tetragonal RbCl2 [I4/mmm], +3% equibiaxial strain in (110), other strain components zero / r²SCAN / average electron effective mass 1.59 mₑ
orthorhombic LuYO3 [Pnma], +1.5% (100) biaxial strain / r²SCAN / average electron effective mass 0.46 mₑ
cubic AlIrZrBe [F-43m] / HSE06 / average electron effective mass 1.27 mₑ
Mg2HgZnS4 [I-42m], +0.75% shear strain between [100] and [001] / HSE06 / average electron effective mass 0.22 mₑ
Ba4CaO5 [I4/m] / rSCAN (remark: doubtful) / average electron effective mass 0.56 mₑ
monoclinic C8H4As2 [P2_1/c] / LDA (remark: doubtful) / average electron effective mass 1.68 mₑ
Si3Ge5O16 [P1], at 6 GPa / PBEsol+D3 / average electron effective mass 0.44 mₑ
monoclinic ZrTeSe4 [C2/m] / r²SCAN+D3(BJ) / average electron effective mass 0.16 mₑ
monoclinic BiLuH2O2S2 [Pm] / HSE06 / average electron effective mass 0.56 mₑ
triclinic C20H10N4O2 [P-1], external pressure of 1 GPa / SG4 / average electron effective mass 1.84 mₑ
monoclinic C6H4ClNO [P2_1], external pressure of 1 GPa / rVV10 (remark: doubtful) / average electron effective mass 4.88 mₑ
orthorhombic ordered AlP0.625As0.375 [Amm2], fixed Al8P5Sb3 cell / mTASK (remark: doubtful) / average electron effective mass 0.33 mₑ